DFT results

With PET-OMat-S+D3(BJ) (machine-learned potential), we obtain for SnPt$_3$S$_4$Se$_4$ [P-3m1] (remark: doubtful: it relaxed to a cell whose proportions differ from the given one's by over 8%) a bulk elastic modulus of 57 GPa.
Calculations on NaLi3H4Se4 [P2] with GGA-PBEsol yield a static dielectric constant of 5.8.
Calculations on a Cd substitutional on Ir (Cd$_{Ir}$) in pyrite IrO$_2$ (1/16 substitution) with BLYP (remark: doubtful: it includes the strain energy of another functional's geometry) yield an energy of substitution of 0.22 eV.
With GGA-PBEsol, we obtain for the Si$_2$CGe(100) surface [Fmm2] (3.5 Å thin film) an electron affinity (EA) of 4.54 eV.
With PET-OMat-S+D3(BJ) (machine-learned potential), we obtain for Cd2Si2SbPAs2 [C2] a formation enthalpy of -0.03 eV atom⁻¹.
Calculations on Ba$_2$Pt$_6$AlP [R-3m] with MACE-MPA-0 (machine-learned potential) yield a mean atomic volume of 21.6 Å3/atom.
With PET-OMat-S (machine-learned potential), we obtain for ordered Si$_{0.25}$Ge$_{0.75}$ [I-42d] a mean atomic volume of 22.9 Å3/atom.
With r²SCAN, we obtain for the ordered In$_{0.4}$Ga$_{0.6}$As$_{0.8}$Sb$_{0.2}$(100) surface [I-4m2] (8.4 Å thin film) an electron affinity (EA) of 3.86 eV.
With HSE12s, we obtain for a neutral Mn vacancy in Ta3Mn [Pm-3n] (32-atom cell) a DOS within ~0.4 eV of E$_F$ of 0.689 states/eV per atom.
Calculations on BaMg$_2$PtSi [I4mm] with GGA-PBEsol yield a DOS within ~0.4 eV of E$_F$ of 0.448 states/eV per atom.
With HSE, we obtain for Cd$_3$Sn$_2$PbAs$_3$Sb$_3$ [Cm] a mean atomic volume of 32.1 Å3/atom.
With HSEsol, we obtain for a 2D sheet of Hf$_3$S$_2$SeTe$_3$ [R3] (2 monolayers) a calculated E$_g$ of 0.36 eV.
Calculations on ScRuPtSn [I-4m2] with TM yield a DOS within ~0.4 eV of E$_F$ of 0.292 states/eV per atom.
With GGA-PBEsol, we obtain for HfCo$_2$B$_2$ [I4/mmm] a DOS within ~0.2 eV of E$_F$ of 0.387 states/eV per atom, a Voigt–Reuss–Hill shear modulus of 179.1 GPa, a Young's modulus E in the Hill approximation of 439.2 GPa, an elastic stiffness coefficient c$_{11}$ of 454.4 GPa, an elastic stiffness coefficient c$_{12}$ of 188.2 GPa and an elastic stiffness coefficient c$_{13}$ of 171.0 GPa.
With HSE12, we obtain for the ordered Mg$_{0.5}$Hg$_{0.5}$Se(110) surface [I-42d] (8.5 Å thin film) a calculated smallest direct gap of 2.638 eV.
With GGA-PBEsol, we obtain for LiBaBiI5Cl [P1] a mean atomic volume of 38.7 Å3/atom.
With r²SCAN, we obtain for an O substitutional on F (O$_{F}$) (1-fold site) in CsSbF$_4$ [C2] (1/16 substitution) a mean nearest-neighbor distance d$_{NN}$ of the dopant site of 1.963 Å and a change in cell volume per atom of -1.484 %.
Calculations on BaMg$_2$Au$_3$ [P4/mmm] with GGA-PBEsol yield a DOS within ~0.4 eV of E$_F$ of 0.427 states/eV per atom.
Calculations on the Ag$_2$Te$_3$(001) surface [Immm] (5.0 Å thin film) with r2SCAN+SOC yield a work function φ of 5.34 eV.
Calculations on MnNiFe$_6$Co$_6$ [Amm2] with r²SCAN yield a mean atomic volume of 11.5 Å3/atom.
Calculations on a Li substitutional on Pd (Li$_{Pd}$) (site 2 of 2) in D024 TiPd$_3$ [P6$_3$/mmc] (1/36 substitution) with HSE yield an energy of substitution of 0.87 eV.
Calculations on a neutral Au vacancy in Ca4PdAu2Ag [R-3m] (32-atom cell, from the pure elements) with LDA (remark: doubtful: it includes the strain energy of another functional's geometry) yield a formation energy E$_f$ of 1.56 eV.
With r2SCAN+D3(BJ), we obtain for a P substitutional on Te (P$_{Te}$) in V$_2$Te [P4/nmm] (1/8 substitution) a lattice parameter a of 3.190 Å, a c of 10.36 Å, an average nearest-neighbor distance at the 9-coordinate dopant site of 2.775 Å and a change in cell volume per atom of -1.428 %.
With PET-OMAD-S (machine-learned potential), we obtain for the (101) surface of HfPdZn4 [P4/mmm] (11.5 Å film) a surface energy σ of 1.64 J m-2.